gaseous GeMe3(dmae), name: (2-dimethylaminoethoxy)trimethylgermane by ωB97X-D3(BJ) => center–ligand internuclear distance R(Ge–C) 1.946 Å, Ge-O internuclear distance 1.797 Å, Ge-N internuclear distance 3.374 Å, smallest C–Ge–C bond angle 110 deg, widest C–Ge–C angle 113 deg, minimum bond angle θ(C–Ge–N) 74 deg
gaseous GeMe(SiH3)⁺, doublet, cation of: methyl(silyl)germanium by ωB97X-D3(BJ) => Ge-C internuclear distance 1.925 Å, Ge-Si internuclear distance 2.444 Å, bond angle ∠(C–Ge–Si) 120 deg
gaseous Ge(tBu)Cl3⁻, doublet, anion of: (tert-butyl)trichlorogermane by ωB97X-D3(BJ) => center–ligand internuclear distance R(Ge–C) 2.015 Å, shortest centre–ligand Ge–Cl bond distance 2.239 Å, maximum Ge–Cl distance (central atom to ligand) 2.396 Å, minimum bond angle θ(C–Ge–Cl) 99 deg, largest carbon–germanium–chlorine bond angle 102 deg, smallest Cl–Ge–Cl bond angle 103 deg
gaseous GeMe3(NCO) by PBE0-D3(BJ) => Ge-L bond length (L bound through C) 1.939 Å, Ge-L bond length (L bound through N) 1.855 Å, q(Ge) of the central atom, IAO 1.17 e, q<sub>Bader</sub>(Ge), central atom 1.79 e
gaseous GeMeCl⁺, doublet, cation of: chloro(methyl)germanium by ωB97X-D3(BJ) => Ge-C internuclear distance 1.973 Å, Ge-Cl internuclear distance 2.068 Å, bond angle ∠(C–Ge–Cl) 115 deg
gaseous GeMe3(OAc) by PBE0-D3(BJ) => Ge-L bond length (L bound through C) 1.937 Å, shortest Ge–O bond distance between the central atom and a ligand 1.850 Å, r<sub>max</sub>(Ge–O), central atom to ligand 2.896 Å, q(Ge) of the central atom, IAO 1.21 e, q<sub>Bader</sub>(Ge), central atom 1.80 e
gaseous Ge(CH2Ph)Cl3⁻, doublet, anion of: (benzyl)trichlorogermane by ωB97X-D3(BJ) => center–ligand internuclear distance R(Ge–C) 1.989 Å, shortest centre–ligand Ge–Cl bond distance 2.228 Å, maximum Ge–Cl distance (central atom to ligand) 2.379 Å, minimum bond angle θ(C–Ge–Cl) 97 deg, largest carbon–germanium–chlorine bond angle 100 deg, smallest Cl–Ge–Cl bond angle 100 deg
gaseous GeMe3(SMe), name: (methanethiolato)trimethylgermane by ωB97X-D3(BJ) => center–ligand internuclear distance R(Ge–C) 1.945 Å, Ge-S internuclear distance 2.221 Å, smallest C–Ge–C bond angle 110 deg, widest C–Ge–C angle 111 deg, minimum bond angle θ(C–Ge–S) 105 deg, largest carbon–germanium–sulfur bond angle 109 deg